Relaxed structures from a DFT study of Na on In's site in InAl3As4 (P-43m)

They can include metastable forms and reference structures, such as a clean host or a free molecule. Learned potentials proposed many of the starting structures, and made any amorphous part.

A periodic cell (Al18As24In5Na, charge -2), relaxed in r2SCAN:
48
Lattice="-5.7807 -5.7807 5.7807 -5.7807 5.7807 5.7807 -5.7807 0 -11.5614" pbc="T T T"
As -10.055 -1.507 -7.283
As -7.275 1.488 -7.31
Na -11.56 -5.761 -5.775
In -5.767 0.005 -5.817
Al -8.69 2.888 -5.845
Al -8.688 -2.901 -5.739
As -7.262 -1.48 -4.284
As -10.059 1.509 -4.284
As -13.074 4.242 -4.263
As -10.029 -4.241 -4.247
Al -11.525 -2.9 -2.913
Al -5.777 -2.872 -2.879
Al -14.472 -0.057 -2.866
Al -8.675 0.01 -2.902
Al -2.868 0.052 -2.882
Al -11.616 2.883 -2.903
As -7.276 -4.268 -1.485
As -10.065 -1.475 -1.493
As -4.243 -1.513 -1.511
As -13.08 1.487 -1.482
As -7.28 1.513 -1.511
As -10.051 4.262 -1.526
Al -8.67 -2.863 -0.002
In -11.581 0.001 0.02
In -5.756 0 -0.03
Al -8.671 2.903 -0.001
As -10.065 -4.267 1.481
As -13.095 -1.509 1.502
As -7.274 -1.472 1.485
As -10.061 1.512 1.509
As -4.26 1.488 1.474
As -7.288 4.265 1.518
Al -11.568 -2.872 2.872
Al -5.815 -2.898 2.906
Al -2.87 -0.056 2.858
Al -8.665 0.01 2.896
Al -14.471 0.052 2.876
Al -5.723 2.885 2.896
As -7.305 -4.245 4.242
As -10.075 -1.486 4.275
As -7.281 1.512 4.276
As -4.271 4.246 4.261
Al -8.647 -2.902 5.732
In -11.568 0.003 5.807
In -5.778 -0.013 5.774
Al -8.652 2.886 5.838
As -7.28 -1.504 7.275
As -10.067 1.488 7.305

A periodic cell (Al18As24In5Na, atomic moments summing to 1 μB), relaxed in r2SCAN:
48
Lattice="-5.7807 -5.7807 5.7807 -5.7807 5.7807 5.7807 -5.7807 0 -11.5614" pbc="T T T"
As -10.061 -1.512 -7.278
As -7.304 1.479 -7.284
Al -8.624 -2.878 -5.818
In -5.768 -0.008 -5.813
Al -8.706 2.897 -5.816
As -7.268 -1.497 -4.278
As -10.062 1.506 -4.283
As -9.886 -4.142 -4.115
Al -11.602 -2.888 -2.862
Al -14.464 -0.051 -2.876
Al -2.924 -0.065 -2.925
Al -8.68 0.002 -2.908
Al -11.602 2.907 -2.934
Al -5.788 2.878 -2.893
As -7.278 -4.284 -1.494
As -15.839 -1.488 -1.497
As -10.055 -1.503 -1.504
As -4.274 -1.541 -1.494
As -13.061 1.482 -1.527
As -7.284 1.486 -1.507
As -10.061 4.238 -1.508
Al -8.669 -2.893 -0.002
In -11.575 -0.001 0.002
In -5.76 -0.002 -0.015
Al -8.671 2.867 -0.001
As -10.065 -4.281 1.49
As -13.063 -1.534 1.487
As -7.285 -1.497 1.498
As -1.477 -1.466 1.472
As -10.056 1.486 1.506
As -4.281 1.478 1.524
As -7.279 4.243 1.501
Al -5.741 -2.882 2.857
Al -14.421 -0.065 2.919
Al -2.869 -0.06 2.866
Al -8.663 0.003 2.908
Al -11.558 2.878 2.888
Al -5.75 2.901 2.927
As -7.465 -4.132 4.107
As -10.074 -1.501 4.273
As -7.283 1.509 4.284
Na -5.766 -5.545 5.753
Al -8.719 -2.874 5.82
In -11.566 -0.006 5.804
In -5.775 0.003 5.773
Al -8.631 2.905 5.827
As -7.271 -1.507 7.269
As -10.039 1.482 7.284

A periodic cell (Al18As24In5Na, charge -1, atomic moments summing to 0.5 μB), relaxed in r2SCAN with forces of up to 0.11 eV/Å left:
48
Lattice="-5.7807 -5.7807 5.7807 -5.7807 5.7807 5.7807 -5.7807 0 -11.5614" pbc="T T T"
As -7.282 1.492 -7.313
Al -8.682 -2.905 -5.753
In -5.776 -0.006 -5.816
Al -8.657 2.883 -5.795
As -7.274 -1.491 -4.285
As -10.068 1.525 -4.279
As -10.018 -4.271 -4.245
Al -11.531 -2.908 -2.913
Al -5.783 -2.882 -2.885
Al -14.414 0.013 -2.922
Al -8.677 0.009 -2.908
Al -2.892 0.036 -2.899
Al -11.607 2.92 -2.91
As -7.268 -4.275 -1.484
As -10.055 -1.492 -1.506
As -4.253 -1.511 -1.521
As -13.06 1.507 -1.493
As -7.285 1.51 -1.523
As -10.045 4.263 -1.526
Na -17.249 -0.04 -0.081
Al -8.665 -2.876 -0.001
In -11.566 -0.004 0.008
In -5.769 -0.001 -0.031
Al -8.676 2.887 -0.008
As -10.068 -4.274 1.475
As -13.077 -1.503 1.516
As -7.277 -1.482 1.493
As -1.506 -1.477 1.504
As -10.058 1.506 1.511
As -4.269 1.495 1.487
As -7.307 4.273 1.502
Al -11.555 -2.885 2.877
Al -5.813 -2.903 2.903
Al -14.449 0.032 2.898
Al -8.663 0.009 2.896
Al -2.89 -0.038 2.874
Al -5.786 2.884 2.868
As -7.305 -4.28 4.237
As -10.056 -1.502 4.274
As -4.278 -1.521 4.277
As -7.293 1.525 4.285
Al -8.648 -2.916 5.746
In -11.552 -0.011 5.799
In -5.768 0.004 5.761
Al -8.657 2.921 5.829
As -7.264 -1.516 7.259
As -10.065 1.508 7.291
As -9.931 -1.596 9.919

A periodic cell (Al18As24In5Na, charge +1, atomic moments summing to 0.5 μB), relaxed in r2SCAN:
48
Lattice="-5.7807 -5.7807 5.7807 -5.7807 5.7807 5.7807 -5.7807 0 -11.5614" pbc="T T T"
As -7.296 1.478 -7.281
Al -8.643 -2.861 -5.808
In -5.771 -0.013 -5.781
Al -8.648 2.849 -5.731
As -7.286 -1.496 -4.263
As -10.081 1.505 -4.262
As -9.917 -4.145 -4.118
Al -11.604 -2.872 -2.852
Al -5.792 -2.9 -2.884
Al -8.686 0.005 -2.89
Al -2.938 -0.042 -2.906
Al -11.593 2.934 -2.921
Al -5.791 2.878 -2.877
As -7.286 -4.273 -1.483
As -10.057 -1.502 -1.494
As -4.294 -1.524 -1.495
As -13.055 1.512 -1.509
As -7.299 1.498 -1.498
As -10.068 4.258 -1.498
Na -17.161 0.097 -0.138
Al -8.679 -2.894 0.011
In -11.564 0.004 0.007
In -5.794 -0.014 -0.011
Al -8.688 2.872 0.003
As -10.072 -4.273 1.504
As -13.058 -1.506 1.512
As -7.302 -1.503 1.518
As -1.472 -1.443 1.459
As -10.067 1.499 1.515
As -4.291 1.481 1.516
As -7.308 4.278 1.491
Al -5.757 -2.879 2.878
Al -14.428 -0.044 2.939
Al -8.684 0.002 2.906
Al -2.876 -0.034 2.865
Al -5.853 2.851 2.861
As -4.107 4.097 4.095
As -7.426 -4.175 4.166
As -10.071 -1.504 4.278
As -4.278 -1.502 4.276
As -7.313 1.504 4.3
Al -8.717 -2.877 5.814
In -11.564 -0.006 5.791
In -5.771 0.015 5.764
Al -8.653 2.933 5.81
As -7.272 -1.506 7.265
As -10.058 1.509 7.275
Al -8.632 0.039 8.631

A periodic cell (Al18As24In5Na, charge +1, atomic moments summing to 1.5 μB), relaxed in r2SCAN:
48
Lattice="-5.7807 -5.7807 5.7807 -5.7807 5.7807 5.7807 -5.7807 0 -11.5614" pbc="T T T"
Al -8.69 0.023 -8.65
As -10.06 -1.498 -7.276
As -7.267 1.504 -7.291
Al -8.647 -2.871 -5.797
In -5.758 0.005 -5.779
Al -8.647 2.88 -5.762
As -7.273 -1.491 -4.281
As -10.042 1.499 -4.28
As -9.99 -4.204 -4.226
As -13.188 4.146 -4.15
Al -11.568 -2.874 -2.897
Al -5.785 -2.888 -2.899
Al -8.661 -0.002 -2.896
Al -2.897 -0.002 -2.896
Al -11.508 2.879 -2.875
Al -5.78 2.889 -2.883
As -7.294 -4.255 -1.511
As -10.051 -1.494 -1.51
As -4.283 -1.502 -1.514
As -13.053 1.51 -1.51
As -7.288 1.509 -1.506
As -10.039 4.284 -1.501
Al -8.674 -2.88 -0.002
In -11.555 -0.003 0.012
In -5.783 0.003 -0.009
Al -8.669 2.889 0
As -10.054 -4.256 1.504
As -13.059 -1.505 1.512
As -7.289 -1.498 1.503
As -10.054 1.515 1.505
As -4.275 1.511 1.504
As -7.298 4.286 1.497
Al -5.762 -2.873 2.882
Al -14.444 -0.004 2.888
Al -8.677 -0.001 2.886
Al -5.817 2.889 2.872
As -7.348 -4.199 4.209
As -10.069 -1.489 4.271
As -7.291 1.5 4.266
Al -8.691 2.873 5.746
Al -8.687 -2.868 5.782
In -11.585 0.006 5.77
In -5.783 0.016 5.779
Na -5.787 5.713 5.781
As -7.281 -1.501 7.272
As -10.069 1.501 7.279
Al -8.646 0.023 8.646
As -9.945 -1.609 9.943

A periodic cell (Al36As48In11Na, charge -2), relaxed in r2SCAN:
96
Lattice="5.7807 11.5614 5.7807 5.7807 5.7807 -11.5614 -5.7807 11.5614 -5.7807" pbc="T T T"
As 1.501 15.836 -13.082
Na 5.784 5.792 -11.554
Al 2.882 14.456 -11.57
In -0.001 17.349 -11.585
Al 2.894 20.239 -11.564
As 4.28 10.039 -10.059
As 1.513 13.064 -10.052
As -1.498 15.837 -10.066
As 4.286 15.829 -10.065
As 1.511 18.846 -10.056
As 4.278 21.626 -10.058
Al 5.831 8.653 -8.687
Al 2.898 11.541 -8.678
Al -0.009 14.435 -8.67
Al 5.795 14.454 -8.661
Al 2.896 17.328 -8.678
Al 0 20.226 -8.67
Al 5.79 20.236 -8.678
Al 2.884 23.116 -8.659
Al 5.726 26.029 -8.689
As 4.267 7.288 -7.312
As 1.496 10.055 -7.279
As 7.281 10.075 -7.268
As -1.532 13.069 -7.294
As 4.27 13.066 -7.293
As 1.504 15.827 -7.294
As 7.301 15.833 -7.28
As 4.278 18.844 -7.302
As 1.499 21.607 -7.274
As 7.281 21.627 -7.288
As 4.263 24.621 -7.274
Al 2.891 8.653 -5.788
In -0.024 11.568 -5.782
In 5.774 11.565 -5.766
Al 2.891 14.446 -5.78
In 0.013 17.347 -5.788
In 5.801 17.347 -5.782
Al 2.907 20.224 -5.777
Al 8.694 20.208 -5.829
In 5.781 23.124 -5.79
Al -2.907 14.433 -5.729
Al 8.689 14.466 -5.724
As 1.507 7.284 -4.267
As 4.267 10.047 -4.277
As -1.521 10.056 -4.281
As 1.504 13.065 -4.27
As 7.271 13.054 -4.262
As 4.288 15.827 -4.283
As 10.04 15.815 -4.261
As -1.488 15.855 -4.282
As 1.518 18.835 -4.291
As 7.317 18.838 -4.273
As 4.302 21.611 -4.288
As -4.25 13.098 -4.248
Al 2.882 5.76 -2.884
Al -0.011 8.675 -2.898
Al 2.882 11.547 -2.884
Al -2.915 11.604 -2.915
Al 5.784 14.444 -2.874
Al -0.004 14.458 -2.886
Al -2.874 17.342 -2.874
Al 2.901 17.335 -2.898
Al 8.691 17.273 -2.907
Al 0.055 20.247 -2.872
Al 5.793 20.213 -2.905
Al 2.873 23.054 -2.87
As 1.503 4.257 -1.501
As -1.513 7.283 -1.513
As 4.267 7.285 -1.512
As 1.497 10.048 -1.495
As -1.506 13.069 -1.505
As 4.259 13.063 -1.503
As 1.504 15.845 -1.504
As 7.273 15.831 -1.479
As 4.286 18.841 -1.518
As -1.508 18.874 -1.507
As 1.518 21.598 -1.522
Al 2.87 20.25 -0.055
In -0.002 5.768 -0.002
Al 2.9 8.673 0.014
In -0.002 11.579 -0.002
In 5.779 11.566 0.019
Al 8.655 14.432 0.013
Al 2.882 14.455 0.01
In 5.771 17.344 0
In -0.001 17.369 -0.002
As 1.509 7.278 1.509
As 4.282 10.053 1.519
As 1.504 13.057 1.504
As 7.287 13.057 1.535
As 4.274 15.847 1.499
As 1.504 18.872 1.504
Al 2.919 11.599 2.919
Al 5.732 14.428 2.913
Al 2.874 17.341 2.874
As 4.255 13.089 4.254

A periodic cell (Al36As48In11Na, atomic moments summing to 1 μB), relaxed in r2SCAN:
96
Lattice="5.7807 11.5614 5.7807 5.7807 5.7807 -11.5614 -5.7807 11.5614 -5.7807" pbc="T T T"
Na 0.065 17.234 -17.268
Al 0.022 14.438 -14.419
As 1.514 15.841 -13.05
In 0.014 11.567 -11.567
Al 2.898 14.448 -11.556
In -0.008 17.351 -11.564
Al 2.887 20.237 -11.563
As 4.269 10.051 -10.073
As 1.511 13.068 -10.054
As -1.506 15.842 -10.058
As 4.279 15.838 -10.058
As 1.508 18.849 -10.056
As 4.269 21.63 -10.06
Al 2.86 5.816 -8.664
Al 0.006 8.683 -8.68
Al 5.774 8.668 -8.685
Al 2.897 11.55 -8.682
Al -2.882 11.598 -8.698
Al 0.003 14.455 -8.678
Al 5.786 14.456 -8.673
Al 2.894 17.34 -8.673
Al 5.781 20.244 -8.679
Al 2.881 23.124 -8.674
As 4.264 7.298 -7.288
As 1.507 10.061 -7.289
As 7.274 10.06 -7.286
As -1.504 13.079 -7.296
As 4.268 13.074 -7.299
As 1.508 15.837 -7.291
As 7.28 15.859 -7.303
As 4.272 18.86 -7.296
As 1.493 21.623 -7.29
As 7.286 21.618 -7.288
As 4.262 24.624 -7.274
Al 2.882 2.902 -5.777
In -0.005 5.785 -5.767
Al -2.858 8.66 -5.763
Al 2.884 8.673 -5.778
In 0.002 11.57 -5.789
In 5.762 11.565 -5.788
Al -2.901 14.45 -5.786
Al 2.888 14.45 -5.783
Al 8.64 14.448 -5.813
In -0.003 17.347 -5.797
In 5.782 17.354 -5.783
Al 2.887 20.243 -5.791
Al 8.704 20.208 -5.842
As 1.509 7.286 -4.27
As -1.485 10.06 -4.27
As 4.271 10.056 -4.275
As 1.508 13.07 -4.272
As 7.27 13.07 -4.276
As -1.501 15.841 -4.288
As 4.272 15.843 -4.287
As 1.505 18.852 -4.288
As 7.288 18.874 -4.293
As 4.276 21.625 -4.288
As -4.188 13.117 -4.19
As 9.936 15.715 -4.148
Al 2.883 5.769 -2.884
Al 0.008 8.668 -2.884
Al 5.779 8.668 -2.894
Al -2.864 11.562 -2.867
Al 2.89 11.559 -2.887
Al 0 14.456 -2.893
Al 5.768 14.461 -2.892
Al 2.89 17.345 -2.897
Al -0.028 20.236 -2.917
As 1.627 21.508 -1.618
As 1.493 4.27 -1.513
As -1.509 7.287 -1.512
As 4.265 7.292 -1.512
As 1.507 10.057 -1.5
As -1.486 13.074 -1.486
As 4.265 13.077 -1.507
As 1.503 15.85 -1.512
As 7.273 15.843 -1.504
As 4.291 18.845 -1.518
As -1.516 18.852 -1.519
In 0.001 5.78 -0.001
Al 2.891 8.674 0.007
In 0.016 11.565 0.014
In 5.78 11.574 0.004
Al 2.884 14.466 0.002
In -0.005 17.352 -0.005
As 1.507 7.286 1.507
As 4.26 10.079 1.499
As 1.507 13.081 1.505
As 7.271 13.094 1.508
As 4.274 15.841 1.506
As 1.507 18.853 1.505
Al 2.886 5.77 2.884
Al 2.912 11.623 2.912
Al 5.721 14.428 2.923
Al 2.885 17.337 2.886
As 4.308 13.023 4.307

A periodic cell (Al36As48In11Na, charge -1, atomic moments summing to 0.5 μB), relaxed in r2SCAN:
96
Lattice="5.7807 11.5614 5.7807 5.7807 5.7807 -11.5614 -5.7807 11.5614 -5.7807" pbc="T T T"
As 1.519 15.835 -13.085
As 4.266 24.634 -13.072
In 0.02 11.568 -11.573
Al 2.898 14.452 -11.577
In 0.009 17.343 -11.588
Al 2.906 20.236 -11.571
As 4.295 10.035 -10.072
As 1.526 13.064 -10.059
As -1.49 15.836 -10.069
As 4.292 15.83 -10.07
As 1.521 18.841 -10.068
As 4.289 21.623 -10.066
Al 5.842 8.641 -8.712
Al 0.031 8.664 -8.69
Al 2.916 11.54 -8.693
Al -2.865 11.591 -8.694
Al 0.008 14.443 -8.681
Al 5.801 14.451 -8.675
Al 2.908 17.333 -8.684
Al 0.012 20.22 -8.684
Al 5.799 20.237 -8.683
Al 2.897 23.116 -8.676
Al 5.759 26.017 -8.676
As 4.288 7.288 -7.321
As 1.523 10.053 -7.295
As 7.291 10.056 -7.287
As -1.502 13.086 -7.282
As 4.281 13.064 -7.303
As 1.523 15.828 -7.301
As 7.31 15.834 -7.3
As 4.288 18.848 -7.302
As 1.509 21.61 -7.294
As 7.296 21.615 -7.286
As 4.274 24.612 -7.278
In 0.019 5.777 -5.788
Al -2.845 8.639 -5.763
Al 2.907 8.65 -5.799
In 0.007 11.559 -5.795
In 5.78 11.551 -5.79
Al 2.903 14.441 -5.788
Al 8.675 14.453 -5.751
In 0.013 17.339 -5.805
In 5.809 17.343 -5.795
Al 2.906 20.233 -5.794
Al 8.72 20.201 -5.836
Al 2.894 26.01 -5.786
Al -2.903 14.441 -5.732
As 1.523 7.28 -4.279
As 4.28 10.04 -4.287
As -1.492 10.066 -4.272
As 7.273 13.045 -4.278
As -4.253 13.061 -4.291
As 1.517 13.062 -4.279
As 4.294 15.834 -4.295
As 10.049 15.779 -4.268
As -1.476 15.851 -4.287
As 1.528 18.833 -4.303
As 7.319 18.847 -4.292
As 4.297 21.615 -4.288
Al 2.891 5.756 -2.89
Al 0.01 8.666 -2.901
Al 2.899 11.546 -2.898
Al -2.903 11.609 -2.914
Al 5.791 14.447 -2.894
Al 0.01 14.454 -2.895
Al -2.876 17.329 -2.891
Al 2.907 17.33 -2.901
Al 8.71 17.311 -2.929
Al -0.014 20.203 -2.928
As 1.663 21.454 -1.656
As 1.511 4.257 -1.509
As -1.499 7.284 -1.521
As 4.277 7.284 -1.523
As 1.512 10.049 -1.51
As -1.49 13.07 -1.509
As 4.276 13.066 -1.517
As 1.519 15.838 -1.513
As 7.298 15.836 -1.517
As 4.309 18.833 -1.529
Na 0.095 23.014 -0.074
In 0.01 5.772 -0.011
Al 2.901 8.666 -0.003
In 0.011 11.57 -0.01
In 5.79 11.562 -0.005
Al 2.899 14.453 0
In 0.011 17.353 -0.013
As 1.521 7.279 1.501
As 4.272 10.065 1.497
As 1.509 13.065 1.492
As 7.282 13.081 1.503
As 4.289 15.847 1.486
As 1.511 18.848 1.512
Al 2.921 11.613 2.909
Al 5.737 14.436 2.91
Al 2.896 17.331 2.879
As 4.303 13.052 4.269

A periodic cell (Al36As48In11Na, charge +1, atomic moments summing to 1.6 μB), relaxed in r2SCAN:
96
Lattice="5.7807 11.5614 5.7807 5.7807 5.7807 -11.5614 -5.7807 11.5614 -5.7807" pbc="T T T"
Al 0.022 14.436 -14.429
As 1.507 15.841 -13.056
Al -2.873 14.456 -11.558
Al 2.899 14.457 -11.557
In 0.005 17.356 -11.56
Al 2.895 20.232 -11.558
Al 2.886 8.69 -11.516
In 0.015 11.572 -11.544
As 4.289 10.074 -10.052
As -1.494 15.843 -10.061
As 4.284 15.843 -10.059
As 1.516 18.853 -10.052
As 4.286 21.627 -10.06
As 1.523 13.075 -10.048
Al 2.878 5.802 -8.652
Al 0.007 8.675 -8.656
Al 5.765 8.678 -8.663
Al -2.869 11.584 -8.681
Al 2.893 11.559 -8.665
Al 0.009 14.458 -8.677
Al 5.779 14.452 -8.675
Al 2.896 17.34 -8.673
Al 0.007 20.233 -8.674
Al 5.784 20.234 -8.672
Al 2.891 23.111 -8.668
As 4.268 7.296 -7.283
As 1.508 10.061 -7.279
As 7.286 10.057 -7.281
As -1.497 13.08 -7.296
As 4.269 13.078 -7.293
As 1.514 15.837 -7.289
As 7.274 15.838 -7.281
As 4.272 18.859 -7.294
As 1.501 21.619 -7.281
As 7.298 21.611 -7.28
As 4.275 24.611 -7.277
In 0.019 5.792 -5.77
Al -2.868 8.66 -5.765
Al 2.89 8.676 -5.775
In 0.007 11.576 -5.781
In 5.76 11.563 -5.786
Al 8.65 14.434 -5.796
Al -2.877 14.46 -5.798
Al 2.892 14.454 -5.777
In 0 17.346 -5.803
Na 11.539 17.322 -5.784
In 5.775 17.355 -5.784
Al 2.888 20.235 -5.785
As 1.518 7.293 -4.263
As -1.488 10.06 -4.281
As 4.277 10.055 -4.271
As 1.515 13.073 -4.27
As 7.278 13.054 -4.27
As -1.495 15.84 -4.278
As 4.284 15.839 -4.283
As 1.514 18.835 -4.282
As 7.281 18.85 -4.265
As 4.281 21.608 -4.275
As -4.2 13.144 -4.205
As 9.962 15.742 -4.179
Al 0.055 2.909 -2.898
Al -2.872 5.778 -2.879
Al 2.903 5.78 -2.892
Al 0.009 8.677 -2.888
Al -2.878 11.546 -2.885
Al 2.89 11.558 -2.889
Al 0.008 14.451 -2.89
Al 5.776 14.452 -2.893
Al 2.897 17.331 -2.89
Al -0.01 20.219 -2.909
As 1.595 21.536 -1.592
As 1.518 4.294 -1.497
As -1.503 7.301 -1.509
As 4.272 7.298 -1.514
As 1.507 10.06 -1.5
As -1.504 13.077 -1.508
As 4.268 13.075 -1.512
As 1.505 15.845 -1.498
As 7.286 15.825 -1.501
As -1.513 18.847 -1.516
As 4.285 18.834 -1.506
In 0.005 5.801 -0.001
Al 2.891 8.671 -0.003
In -0.001 11.565 -0.005
In 5.782 11.575 -0.008
Al 2.893 14.451 0
In 0.002 17.356 -0.002
As 1.514 7.294 1.51
As 4.285 10.058 1.491
As 1.506 13.072 1.503
As 7.302 13.068 1.497
As 4.288 15.826 1.514
As 1.518 18.842 1.515
Al 2.885 5.771 2.882
Al 2.875 11.532 2.872
As 4.18 13.176 4.174

A periodic cell (Al18As24In5Na, charge +1, net moment 3 μB), relaxed in HSE06:
48
Lattice="-5.7807 -5.7807 5.7807 -5.7807 5.7807 5.7807 -5.7807 0 -11.5614" pbc="T T T"
As -10.059 -1.497 -7.279
As -7.267 1.503 -7.283
Al -8.648 -2.866 -5.8
In -5.762 0.001 -5.775
Al -8.639 2.873 -5.749
As -7.278 -1.493 -4.278
As -10.046 1.496 -4.281
As -9.981 -4.193 -4.211
As -13.199 4.139 -4.139
Al -11.578 -2.868 -2.887
Al -5.784 -2.889 -2.901
Al -8.66 0.003 -2.891
Al -2.903 -0.009 -2.907
Al -11.504 2.872 -2.864
Al -5.779 2.89 -2.887
As -7.287 -4.257 -1.507
As -10.049 -1.498 -1.514
As -4.286 -1.498 -1.515
As -13.054 1.51 -1.504
As -7.283 1.51 -1.504
As -10.042 4.287 -1.495
Al -8.669 -2.879 -0.003
In -11.547 -0.003 0.004
In -5.788 -0.002 -0.011
Al -8.67 2.884 -0.001
As -10.053 -4.256 1.498
As -13.052 -1.497 1.506
As -7.289 -1.496 1.507
As -10.057 1.511 1.502
As -4.284 1.51 1.499
As -7.294 4.288 1.488
Al -5.757 -2.867 2.876
Al -14.436 -0.009 2.896
Al -8.679 0.004 2.886
Al -2.919 0.037 2.919
Al -5.828 2.879 2.863
As -7.363 -4.186 4.198
As -10.062 -1.496 4.269
As -7.291 1.498 4.273
Al -8.702 2.87 5.739
Al -8.69 -2.862 5.795
In -11.575 0 5.763
In -5.778 0.015 5.775
Na -5.791 5.711 5.781
As -7.277 -1.492 7.272
As -10.071 1.501 7.276
Al -8.641 0.035 8.641
As -9.933 -1.624 9.931

A periodic cell (Al18As24In5Na, net moment 2 μB), relaxed in HSE06:
48
Lattice="-5.7807 -5.7807 5.7807 -5.7807 5.7807 5.7807 -5.7807 0 -11.5614" pbc="T T T"
As -10.067 -1.509 -7.271
As -7.31 1.468 -7.286
Al -8.619 -2.88 -5.828
In -5.767 -0.01 -5.811
Al -8.708 2.903 -5.828
As -7.271 -1.504 -4.281
As -10.056 1.518 -4.283
As -9.872 -4.121 -4.092
Al -11.616 -2.882 -2.851
Al -14.46 -0.06 -2.872
Al -2.93 -0.071 -2.93
Al -8.681 0.002 -2.914
Al -11.607 2.908 -2.941
Al -5.786 2.876 -2.891
As -7.282 -4.28 -1.499
As -15.852 -1.471 -1.487
As -10.052 -1.506 -1.506
As -4.272 -1.548 -1.493
As -13.052 1.474 -1.527
As -7.29 1.487 -1.512
As -10.064 4.231 -1.511
Al -8.671 -2.896 0
In -11.571 -0.009 0.01
In -5.763 -0.005 -0.019
Al -8.669 2.869 0
As -10.062 -4.283 1.494
As -13.067 -1.543 1.491
As -7.284 -1.503 1.499
As -1.471 -1.454 1.466
As -10.052 1.487 1.507
As -4.286 1.472 1.527
As -7.275 4.239 1.506
Al -5.726 -2.882 2.846
Al -14.414 -0.071 2.927
Al -2.873 -0.067 2.864
Al -8.659 0.003 2.906
Al -11.557 2.876 2.886
Al -5.742 2.904 2.932
As -7.477 -4.115 4.086
As -10.068 -1.503 4.273
As -7.287 1.516 4.281
Na -5.769 -5.523 5.758
Al -8.725 -2.877 5.828
In -11.57 -0.008 5.8
In -5.777 0.014 5.776
Al -8.627 2.906 5.834
As -7.271 -1.507 7.263
As -10.033 1.468 7.281

A periodic cell (Al18As24In5Na, charge -1, net moment 1 μB), relaxed in HSE06 with forces of up to 0.10 eV/Å left:
48
Lattice="-5.7807 -5.7807 5.7807 -5.7807 5.7807 5.7807 -5.7807 0 -11.5614" pbc="T T T"
As -7.281 1.489 -7.32
In -5.763 0.011 -5.806
Al -8.691 -2.891 -5.727
Al -8.619 2.83 -5.727
As -10.039 -4.278 -4.283
As -7.265 -1.467 -4.288
As -10.083 1.508 -4.254
Al -11.518 -2.914 -2.927
Al -5.784 -2.863 -2.879
Al -8.671 0.006 -2.89
Al -14.395 0.06 -2.938
Al -2.884 0.072 -2.88
Al -11.63 2.919 -2.897
As -7.265 -4.268 -1.48
As -10.066 -1.49 -1.501
As -4.25 -1.492 -1.512
As -13.063 1.511 -1.461
As -7.289 1.528 -1.513
As -10.055 4.284 -1.535
Na -17.216 -0.111 -0.123
Al -8.661 -2.864 -0.003
In -11.558 -0.004 0.012
In -5.776 0.007 -0.034
Al -8.691 2.905 -0.011
As -10.066 -4.255 1.473
As -13.072 -1.484 1.527
As -7.277 -1.464 1.488
As -10.065 1.52 1.511
As -4.259 1.494 1.483
As -7.318 4.294 1.497
Al -5.851 2.833 2.832
Al -11.556 -2.879 2.88
Al -5.84 -2.893 2.913
Al -2.877 -0.068 2.859
Al -8.678 0.009 2.89
Al -14.467 0.067 2.885
As -4.06 4.054 4.054
As -7.274 -4.285 4.263
As -10.064 -1.495 4.278
As -4.28 -1.522 4.278
As -7.313 1.507 4.305
Al -8.639 -2.916 5.723
In -11.557 -0.005 5.792
In -5.762 -0.005 5.762
Al -8.669 2.923 5.846
As -7.27 -1.512 7.263
As -10.089 1.513 7.295
As -7.271 4.276 7.27

A periodic cell (Al18As24In5Na, charge -2), relaxed in HSE06:
48
Lattice="-5.7807 -5.7807 5.7807 -5.7807 5.7807 5.7807 -5.7807 0 -11.5614" pbc="T T T"
As -7.274 1.485 -7.322
Na -11.558 -5.765 -5.781
In -5.765 0.002 -5.825
Al -8.682 2.886 -5.849
Al -8.683 -2.897 -5.735
As -7.257 -1.475 -4.281
As -10.06 1.524 -4.282
As -13.074 4.239 -4.264
As -10.03 -4.239 -4.248
Al -11.52 -2.895 -2.909
Al -5.776 -2.872 -2.878
Al -14.467 -0.066 -2.869
Al -8.679 0.013 -2.905
Al -2.87 0.059 -2.883
Al -11.623 2.882 -2.896
As -7.272 -4.268 -1.481
As -10.064 -1.471 -1.486
As -4.238 -1.513 -1.515
As -13.087 1.481 -1.48
As -7.284 1.514 -1.519
As -10.044 4.261 -1.534
Al -8.67 -2.865 0
In -11.584 0.001 0.027
In -5.753 0.004 -0.036
Al -8.67 2.902 -0.003
As -10.07 -4.269 1.477
As -13.101 -1.512 1.509
As -7.272 -1.467 1.479
As -10.057 1.514 1.512
As -4.251 1.482 1.477
As -7.295 4.263 1.526
Al -11.565 -2.872 2.872
Al -5.82 -2.898 2.9
Al -2.873 -0.068 2.864
Al -8.661 0.013 2.896
Al -14.468 0.059 2.877
Al -5.72 2.883 2.889
As -7.306 -4.241 4.244
As -10.08 -1.476 4.274
As -4.284 -1.515 4.285
As -7.28 1.521 4.276
As -4.267 4.24 4.258
Al -8.656 -2.9 5.728
In -11.572 0.001 5.813
In -5.779 -0.008 5.778
Al -8.657 2.885 5.842
As -7.278 -1.515 7.269
As -10.065 1.482 7.312

A periodic cell (Al18As24In5Na, charge -1, net moment 1 μB), relaxed in HSE06:
48
Lattice="-5.7807 -5.7807 5.7807 -5.7807 5.7807 5.7807 -5.7807 0 -11.5614" pbc="T T T"
As -7.309 1.455 -7.304
Al -8.637 -2.852 -5.851
Al -8.71 2.883 -5.852
In -5.757 0.003 -5.815
Na -11.449 -5.646 -5.657
As -7.273 -1.494 -4.289
As -10.07 1.514 -4.291
As -9.85 -4.068 -4.068
Al -11.646 -2.858 -2.87
Al -8.688 0.011 -2.92
Al -2.859 0.04 -2.869
Al -11.632 2.88 -2.925
Al -5.782 2.885 -2.906
As -7.282 -4.273 -1.501
As -10.067 -1.499 -1.516
As -4.251 -1.518 -1.518
As -13.078 1.455 -1.518
As -7.289 1.496 -1.523
As -10.071 4.229 -1.519
Al -8.679 -2.882 -0.003
In -11.578 -0.006 0.014
In -5.756 -0.001 -0.029
Al -8.663 2.883 -0.001
As -10.06 -4.282 1.487
As -13.081 -1.545 1.478
As -7.286 -1.479 1.469
As -10.06 1.499 1.499
As -4.268 1.492 1.485
As -7.297 4.263 1.516
Al -2.893 -0.074 2.84
Al -5.849 -2.92 2.885
Al -14.416 -0.062 2.923
Al -8.667 0.001 2.89
Al -11.551 2.896 2.889
Al -5.741 2.897 2.903
As -7.28 -4.277 4.275
As -10.084 -1.489 4.262
As -4.319 -1.514 4.255
As -7.291 1.514 4.27
As -4.294 4.277 4.289
Al -8.675 -2.922 5.71
In -11.566 -0.013 5.805
In -5.79 -0.002 5.768
Al -8.651 2.895 5.827
As -7.313 -1.506 7.237
As -10.074 1.493 7.296
As -7.273 4.271 7.272
Al -8.718 -0.067 8.675
